Computed values

PBE0-D3(BJ)/SMD//B3LYP-D4 gives neutral In–P bond hydrolysis in In(OH)₂(H₂O)–PH₂ (InP cluster model) in water (hydrolytic cleavage in neat water with 3 additional explicit waters) (remark: this method missed its lab check; rough, as its top isn't a saddle; the metal has fewer neighbors than in many solids, so may react far more easily than its film; the metal may hold too few waters; ωB97M-V's barriers on metals are below measured ones) an effective activation Gibbs energy at 25 °C (maximum rise above the lowest preceding minimum, reactants included) of 107.4 kJ mol⁻¹ and a log10 of the Eyring rate constant per bond (s⁻¹) in pure water at 25 °C of -6.0. optB88-vdW//r2SCAN+rVV10 predicts that the reaction HfCl4 → HfCl3* + Cl* on amorphous Al2O3 with 7.2 F per nm² (1.11 nm² cell) (remark: r2SCAN+rVV10 missed its lab check on barriers; an unconfirmed saddle; one patch of a glass that a learned potential made; the slab has a lower form) has an apparent barrier (transition state vs. separated reactants) of -1.21 eV. ωB97M-V/C-PCM//B3LYP-D4 gives the Si–H bond-breaking reaction of the model silicon cluster SiH(SiH₃)₂-H with HF₂⁻ in water (associative pathway, 3 additional explicit waters, etchant concentration 1 mol/L) (remark: this method missed its lab check) a Gibbs free energy of the reactant complex relative to the separated reactants at 25 °C of 35.9 kJ mol⁻¹, a ΔG‡(TS1) relative to separated reactants (Si–F formation + 2 H transfers, 25 °C) of 72.6 kJ mol⁻¹, a relative Gibbs energy of the intermediate adduct (25 °C, separated reactants taken as zero) of 65.2 kJ mol⁻¹, a ΔG‡ of TS2 (Si–H scission with H transfer, 25 °C) measured from the separated reactants of 80.8 kJ mol⁻¹ and a Gibbs energy ΔG of the post-reactive complex relative to the reactants at infinite separation (25 °C) of -43.2 kJ mol⁻¹. DFT-PBEsol predicts that the amorphous phase of Co₃₅Al₆₅ (generated by melt quenching) (remark: a learned potential made the glass) has a mass per unit volume of 4.78 g cm⁻³. r2SCAN+rVV10 predicts that the band of the bend of OH bonded to Si (mixed with the motion of the slab's own bonds; 2 modes per cell) at the reacting site before the step O-H* + Hf(NEtMe)4 → O-Hf(NEtMe)3* + HNEtMe on 2×1-reconstructed (100) face of silicon with each row consisting of identically oriented OH–Si–Si–H dimers (cell area 1.2 nm²) (remark: not checked against measurements; this method's intensities are noisy on Si and Ge, and weak ones by twofold or more) has an infrared intensity per cell for polarization perpendicular to the surface of 34 km/mol. HISS predicts that V_O defect in the interface region of a-HfO₂ on a-Al₂O₃ (0.9 Å into the amorphous Al2O3 from interface 1, total charge +2, reaction: H in the O vacancy + H on a nearby anion → the vacancy + H2) (remark: one path at one site in one model; not checked against measurements) has a barrier height for the reverse reaction of 2.25 eV. scalar-relativistic r2SCAN gives a neutral K atom interacting with a neutral Ca atom in vacuum (spin treatment: unrestricted, state: lowest found) a ⟨S²⟩ at 0.5 Å of 3.75, a ⟨S²⟩ at 0.6 Å of 3.75, a ⟨S²⟩ at 0.7 Å of 3.75, a ⟨S²⟩ at 0.8 Å of 8.75, a ⟨S²⟩ at 0.9 Å of 8.75 and a ⟨S²⟩ at 1 Å of 3.76. r2SCAN + Landauer transport gives the bcc W(110)/melt-quenched TaN/bcc W(110) junction with a TaN thickness of about 5 Å (lowest-E of 3 small models, layers in order from the bottom up, parallel close-packed rows) (remark: this method missed its lab check on sharp joins of pure metals; a learned potential made the glass; the film has reacted with the leads) an area-specific resistance of 3.70 fΩ m², an average electron reflection coefficient of 74.8 % and a Landauer conductance per unit area of 0.2020 ×10¹⁵ S/m². HSE06 on r2SCAN geometries predicts that an O atom (bonded to 2 In and 1 Ga; 3.09 Å from the defect) at an O vacancy (charge +2; the missing O was bonded to 2 In and 1 Ga; nearest metals In at 2.2 Å, In at 2.4 Å, Ga at 2.8 Å, Ga at 3.1 Å and Ga at 3.4 Å) in amorphous In-Ga oxide (In:Ga = 1:1) (remark: such values missed their lab check; a learned potential made the glass; includes a lasting rearrangement of the glass) has a NQCC C_Q for ¹⁷O of 5.59 MHz. r2SCAN + defect scattering theory gives N substituting for Ti in an off-center position in pentatitanium trisilicide in No. 193 (Ti site, Wyckoff position 4d) (remark: not checked against measurements; only the initial slope, as a whole at.% may add far less) an isotropic average of the dilute-limit defect resistivity per at.% of 111 μΩ cm per at.%, an a-axis residual resistivity per atomic percent in the dilute limit of 129 μΩ cm per at.% and a specific residual resistivity along the c axis (dilute limit) of 75.9 μΩ cm per at.%. DFT-HSE06 gives a Si atom (bonded to 4 Si at 2.35 to 2.38 Å; 1.7 Å into the Si from the Si/SiO2 interface at the channel's lower face) in a stack of HfO2/SiO2 on Si(001) (model 2) (remark: one small model of the interface) a ground-state intrinsic atomic orbital (IAO) charge on the silicon atom of -0.11 e. rev-vdW-DF2 gives Al(CH₃O)I₂ adsorbed on the Al-terminated Al₃Ta(110) surface (remark: this method missed its lab check) a ΔE_ads (negative for stable adsorption) of -3.08 eV and a formation energy (reference states: Al(s), CH₄(g), H₂O(g), HI(g), H₂(g)) of -4.51 eV. r2SCAN+rVV10 predicts that the reaction P=O + NH3 → P(NH2)-OH of one molecule with one P=O bond in borophosphosilicate glass with three B and two P to 14 Si (modelled as Si28B6P4O75) (at one 1.45 Å bond picked as typical, with the attacked P bonded to O at 1.45, O at 1.57, O at 1.57 and O at 1.60 Å, and the double bond's O to 1 P) (remark: the glass is a bond-switching model; other bonds change too) has a zero-point energy correction to the pre-reaction complex energy (relative to the free gas and the empty glass) of 0.18 eV. ωB97M-V//ωB97X-D3(BJ) gives gaseous ZrClI (name: chloroiodozirconium) (remark: not a one-electron transition, so may not be a spectrum's first strong band) a vertical ionisation energy (VIE) of 7.34 eV. optB88-vdW//rev-vdW-DF2 gives Ni/Si-terminated NiSi(111) with adsorbed cyclo-CCHCHCHCH (remark: the same calculation in rev-vdW-DF2 missed its lab check) a reaction energy of formation from gaseous CH₄ and gaseous H₂ of 5.22 eV. r2SCAN ΔSCF predicts that a Sn–F defect pair (Sn_In–Fᵢ) in cubic indium(III) oxide (charge 0, on the In site with 6 O at 2.18 Å, atom: O with 1 Sn at 2.07 Å and 3 In at 2.16 to 2.28 Å, 2.1 Å from the defect) (remark: such values missed their lab check) has a change in oxygen 1s binding energy from its perfect-crystal value of 0.50 eV, an initial-state component of the oxygen 1s XPS chemical shift, referenced to the defect-free host of 0.46 eV and a screening contribution to the O 1s binding-energy shift with respect to the pristine crystal of 0.04 eV. LC-ωPBE-D3(BJ)/SMD//B3LYP-D4 with no outer waters and a literature proton hydration energy gives the acid–base equilibrium [Fe(NO₃)(H₂O)₅]²⁺ ⇌ H⁺ + [Fe(NO₃)(OH)(H₂O)₄]⁺ in aqueous medium (ligand, in any protonation state: nitrate) (remark: the same calculation in ωB97M-V/SMD missed its lab check; the method's mean absolute error on like measurements is 4.1 log units; a structure keeps a stray imaginary mode) a pK_a at 25 °C of -4.1. HSE06 (relaxed in HSE06) gives an O vacancy in amorphous In-Ga-Zn oxide (In:Ga:Zn = 2:1:1) (171-atom sample no. 1, Fermi level at the conduction band minimum, against ½O2) (remark: a learned potential made the glass; not checked against measurements) a defect formation energy at the lowest-energy site, q = 0 of 2.45 eV. r2SCAN+rVV10 predicts that the reaction HfCl4 → HfCl3* + Cl* at a full inhibitor layer of 3-hexyne (bound by hexyne → C6H9* + H*; 2.6 per nm²) on clean C54-TiSi₂(001) (1.57 nm² supercell) (remark: not checked against measurements; an unconfirmed saddle; other bonds change too; the slab has a lower form) has an apparent barrier (transition state vs. separated reactants) of 0.75 eV, a transition-state energy relative to the adsorbed state of 1.21 eV and a change in transition-state energy due to the inhibitor (inhibited − uninhibited, most favorable site on each) of 4.15 eV. PBEsol + dilute-defect thermodynamics gives a Cu-on-Al antisite (CuAl) in Cu₃Al in No. 59 (with b the longer of the a and b axes) (remark: not checked against measurements) a low-T effective defect formation energy, E_f^eff, for the on-stoichiometry crystal of 0.39 eV. PBE0-D3(BJ) gives gaseous GaCl2(NHEt) a coordination bond length Ga-Cl, central atom to ligand of 2.117 Å, a coordination bond length Ga-N, central atom to ligand of 1.782 Å, an intrinsic atomic orbital charge on the central Ga of 0.88 e and a net Bader charge on the Ga center of 1.63 e. ωB97M-V//ωB97X-D3(BJ) predicts that gaseous ZnEt(NCMe) (name: (acetonitrile)(ethyl)zinc) (remark: not checked against measurements) has an IE_ad of 4.70 eV. DFT-HSE06 predicts that interstitial C (Cᵢ) in rhombohedral yttrium oxyfluoride in No. 166 (remark: a lower state may be missing; the host's gap may be too narrow; this method missed its lab check) has a (4+/2+) charge transition level above the VBM of 2.87 eV, a (4+/2+) charge transition level below the CBM of 3.76 eV, a (2+/1+) charge transition level above the VBM of 3.32 eV, a (2+/1+) charge transition level below the CBM of 3.30 eV, a (1+/0) charge transition level above the VBM of 4.05 eV and a (1+/0) charge transition level below the CBM of 2.58 eV. DFT-r2SCAN gives a Ga atom (bonded to 5 O; 3.78 Å from the defect) at interstitial H (charge -1; as H on metal; nearest metals In at 1.9 Å, In at 2.3 Å, Ga at 3.2 Å, In at 3.2 Å and In at 3.3 Å) in a-InGaZnO₄ at a low density of 5.53 g/cm³ (remark: not checked against measurements; a learned potential made the glass; usually not the lowest form at this charge; without the cell's charged background, about 0.2 eV higher per unit of positive charge; with the core hole its sign may differ) an initial-state contribution to the Ga 1s binding energy shift from the average over Ga atoms in the defect-free film of -0.43 eV and a defect-induced initial-state shift in the Ga 1s binding energy of the same atom of 0.04 eV.